Simulation summary

Ga6As5Sb (space group #25), tin on the arsenic site (site 2 of 3), 1 of 20 replaced
functional: PBEsol+D3(BJ)
calculated energy separation between the highest filled and lowest empty states: 0.000 eV

KMnSbCl6 (space group #149), neutral hydrogen interstitial, calculated in a cell of 27 atoms
functional: HLE16
calculated energy separation between the highest filled and lowest empty states: 1.380 eV

Li4NpO5 (space group #87), neutral missing oxygen atom (next to 4 Li and 2 Np), calculated in a cell of 30 atoms
functional: HISS
calculated energy separation between the highest filled and lowest empty states: 2.346 eV
net magnetic moment of the simulation cell (spin only): 5 μ_B
highest spin moment of any atom: 1.649 μ_B

BaAg2GeSe4 (space group #23), arsenic on the selenium site, 1 of 16 replaced
functional: rev-vdW-DF2
calculated energy separation between the highest filled and lowest empty states: 0.000 eV

CaV2O5 (space group #59), manganese on the vanadium site, 1 of 8 replaced
functional: GW (G0W0@r2SCAN)
calculated energy separation between the highest filled and lowest empty states: 1.434 eV

ZnSiO3 (space group #160), nitrogen on the oxygen site (site 1 of 3), 16.7% N substitution
functional: PBEsol
calculated energy separation between the highest filled and lowest empty states: 0.000 eV

titanite-type CaGe2O5 (space group #15), gallium on the germanium site (6-fold site), 1 of 8 replaced
functional: r²SCAN
calculated energy separation between the highest filled and lowest empty states: 0.000 eV

Ga3Al3As2Sb4 (space group #25), neutral gallium on the antimony site (site 1 of 3), calculated in a cell of 24 atoms
functional: HSE06
calculated energy separation between the highest filled and lowest empty states: 0.000 eV

CdSnPSb (space group #24), aluminum on the tin site, 1 of 8 replaced
functional: mBEEF
calculated energy separation between the highest filled and lowest empty states: 0.000 eV

Mo3VTe8 (space group P-6m2), Se substituting for Te (site 3 of 4), 1 in 24
functional: rVV10
calculated energy separation between the highest filled and lowest empty states: 0.000 eV

ZrI2, neutral missing zirconium atom in a sheet, calculated in a cell of 36 atoms
functional: PBEsol
calculated energy separation between the highest filled and lowest empty states: 0.128 eV

InSiTe3 (space group P-31m), Ru substituting for Te, 16.7% Ru
functional: TPSS
calculated energy separation between the highest filled and lowest empty states: 0.000 eV